Calculated properties

amorphous SiO₂ capped with amorphous Al₂O₃, O vacancy with added 2 H (charge 0; 0.8 Å into the amorphous Al2O3 from the interface; nearest its centre are H at 0.7 Å, H at 1.2 Å and Al at 1.7 Å) in a stack by PBEsol on HSE06 geometries (remark: atoms' shifts narrowly missed their lab check; one small model of the interface) -> defect-induced initial-state ΔE_B(Al 2p) for one atom at a distance of 1.7 Å from the defect center 0.71 eV, defect-induced initial-state ΔE_B(Si 2p) for one atom at a distance of 2.1 Å from the defect center 0.37 eV, defect-induced initial-state ΔE_B(O 1s) for one atom at a distance of 2.5 Å from the defect center 0.12 eV, defect-induced initial-state ΔE_B(O 1s) for one atom at a distance of 2.6 Å from the defect center 0.30 eV, defect-induced initial-state ΔE_B(O 1s) for one atom at a distance of 2.7 Å from the defect center 0.36 eV, defect-induced initial-state ΔE_B(O 1s) for one atom at a distance of 2.8 Å from the defect center 0.20 eV
Si₃N₄/Al₀.₂₅Ga₀.₇₅N system (polar Al₀.₂₅Ga₀.₇₅N orientations), N vacancy (charge +3; 3.3 Å into the Al0.25Ga0.75N from the interface at the N face (000-1) of Al0.25Ga0.75N; nearest its centre are Al at 2.2 Å, Ga at 2.3 Å and Ga at 2.3 Å) in a stack by PBEsol on HSE06 geometries (remark: atoms' shifts narrowly missed their lab check; one small model of the interface) -> defect-induced initial-state ΔE_B(Al 2p) for one atom at a distance of 2.2 Å from the defect center 1.11 eV, initial-state contribution to the defect-induced Ga 2p binding-energy shift ΔE_B, averaged over 2 atoms at a distance of 2.3 Å from the defect center 1.59 eV, defect-induced initial-state ΔE_B(Ga 2p) for one atom at a distance of 2.4 Å from the defect center 1.82 eV, defect-induced initial-state ΔE_B(N 1s) for one atom at a distance of 2.5 Å from the defect center 1.81 eV, defect-induced initial-state ΔE_B(N 1s) for one atom at a distance of 2.8 Å from the defect center -0.55 eV, defect-induced chemical shift of the nitrogen 1s binding energy (initial state, one atom, lower-valued of 2 environments at 3.1 Å from the defect centre) 1.06 eV
epitaxial Al₀.₂₅Ga₀.₇₅N constrained to the in-plane lattice of its GaN(0001) substrate, interstitial H (charge -1; 2.3 Å into the Al0.25Ga0.75N from the interface at the Ga face (0001) of GaN; nearest its centre are H at 0.0 Å, Al at 1.8 Å and Ga at 1.8 Å) in a stack by PBEsol on HSE06 geometries (remark: atoms' shifts narrowly missed their lab check; one small model of the interface; the alloy is an ordered stand-in) -> defect-induced initial-state ΔE_B(Al 2p) for one atom at a distance of 1.8 Å from the defect center -0.53 eV, initial-state contribution to the defect-induced Ga 2p binding-energy shift ΔE_B, averaged over 2 atoms at a distance of 1.8 Å from the defect center -0.65 eV, defect-induced N 1s core-level binding energy shift (initial-state approximation, mean of 2 atoms at 2.3 Å from the defect centre, lower-valued of 2 groups there) -0.71 eV, defect-induced N 1s XPS binding energy shift in the initial-state approximation, averaged over the 3 atoms forming the higher-valued of 2 sets located 2.3 Å from the center of the defect -0.48 eV, defect-induced initial-state ΔE_B(N 1s) for one atom at a distance of 2.4 Å from the defect center -0.67 eV, initial-state contribution to the defect-induced Ga 2p binding-energy shift ΔE_B, averaged over 2 atoms at a distance of 2.6 Å from the defect center -0.32 eV
amorphous InGaZnO₄ capped with amorphous Al₂O₃, O vacancy with added H and F (charge +2; 0.6 Å into the amorphous InGaZnO4 from the interface; nearest its centre are F at 1.1 Å, Al at 1.8 Å and H at 2.1 Å) in a stack by PBEsol on HSE06 geometries (remark: atoms' shifts narrowly missed their lab check; one small model of the interface; includes a wider rearrangement of the stack; an unsure alignment) -> defect-induced initial-state ΔE_B(Al 2p) for one atom at a distance of 1.8 Å from the defect center 0.92 eV, defect-induced initial-state ΔE_B(O 1s) for one atom at a distance of 2.3 Å from the defect center 0.49 eV, defect-induced initial-state ΔE_B(Ga 2p) for one atom at a distance of 2.3 Å from the defect center 0.54 eV, defect-induced initial-state ΔE_B(O 1s) for one atom at a distance of 2.4 Å from the defect center 0.38 eV, defect-induced initial-state ΔE_B(O 1s) for one atom at a distance of 2.6 Å from the defect center 0.34 eV, defect-induced chemical shift of the oxygen 1s binding energy (initial state, one atom, lower-valued of 2 environments at 2.7 Å from the defect centre) 0.38 eV
amorphous InGa₃Zn₂O₈ capped with amorphous Al₂O₃, O vacancy with added NH (charge 0; 0.6 Å into the amorphous Al2O3 from the interface; nearest its centre are H at 0.5 Å, N at 0.5 Å and Al at 2.0 Å) in a stack by PBEsol on HSE06 geometries (remark: atoms' shifts narrowly missed their lab check; one small model of the interface; includes a wider rearrangement of the stack) -> defect-induced initial-state ΔE_B(Al 2p) for one atom at a distance of 2.0 Å from the defect center -0.25 eV, defect-induced chemical shift of the aluminum 2p binding energy (initial state, one atom, lower-valued of 2 environments at 2.1 Å from the defect centre) -0.22 eV, initial-state contribution to the defect-induced Al 2p binding-energy shift ΔE_B of an individual atom 2.1 Å from the defect center (algebraically higher of 2 distinct shifts at that distance) -0.06 eV, defect-induced initial-state ΔE_B(O 1s) for one atom at a distance of 2.5 Å from the defect center 0.20 eV, defect-induced initial-state ΔE_B(O 1s) for one atom at a distance of 2.6 Å from the defect center -0.37 eV, initial-state contribution to the defect-induced O 1s binding-energy shift ΔE_B of an individual atom 2.8 Å from the defect center (algebraically 3rd highest of 3 distinct shifts at that distance) -0.13 eV